DFT results

* HfTi2NbN4 [P3m1], neutral Nb vacancy, 32-atom cell: DFT (PBE) average outward relaxation of the first-neighbor shell around the defect 0.070 angstrom, largest displacement magnitude among host-lattice atoms 0.092 angstrom
* (010) orthorhombic SnGeO4 surface [Cmmm, orthorhombic], 13.1 Å thick layer: PW91 (remark: doubtful: it includes the strain energy of another functional's geometry) surface energy σ 0.96 J/m²
* LiCu2Sn [P63/mmc], (10-10) surface, 10.9 Å film: DFT-LDA surface energy σ 1.73 J/m²
* (010) marcasite-type osmium diphosphide surface, 5.9 Å thick layer: DFT (PBEsol) surface energy σ 2.08 J/m²
* (010) orthorhombic Mg4ZnO5 surface [Immm, orthorhombic], 4.2 Å thick layer: DFT (PBEsol) conduction band minimum below the vacuum level 2.38 eV
* Al2PAs [Pmn21], (100) surface, 5.9 Å film: DFT-LDA conduction band minimum below the vacuum level 5.35 eV
* β-silicon nitride, C_N defect (site 2 of 2), 12.5% C doping: PBE+D2 net spin magnetic moment per cell 1 Bohr magnetons, highest spin moment of any atom 0.365 Bohr magnetons
* orthorhombic Cd3ZnS2Te2 [Cmm2, orthorhombic]: Stillinger-Weber (force field) volume per atom 27.7 A^3/atom
* tetragonal Hf3ZrO8 [I-42m, tetragonal], neutral Li_i defect, 24-atom supercell, referenced to the pure elements: SevenNet-0 (machine-learned potential) formation enthalpy 1.15 eV
* (110) B1 yttrium nitride surface, 3.5 Å thick layer: DFT (PBE) E_vac − E_VBM 2.71 eV
* Sr2SbVO6 [Pm]: DFT (PBE) volume per atom 16.1 A^3/atom
* BaCdPF [P4/nmm], (100) surface, 8.7 Å film: DFT (PBEsol) (remark: doubtful: it includes the strain energy of another functional's geometry) surface energy σ 0.68 J/m²
* orthorhombic GaAl2N3 [Cmc21, orthorhombic]: MACE-MPA-0 (machine-learned potential) formation energy from the elements -1.15 eV atom⁻¹
* monoclinic TaNbAsP [Pc, monoclinic]: PET-OMat-S (machine-learned potential) incompressibility 181 GPa
* SnGeSb4Te4Se4, sheet: HSE06 hybrid DFT calculated band gap 0.51 eV
* wurtzite gallium nitride [P63mc, hexagonal], neutral N_i defect, supercell of 36 atoms: DFT-LDA net spin magnetic moment per cell 1 Bohr magnetons, highest spin moment of any atom 0.418 Bohr magnetons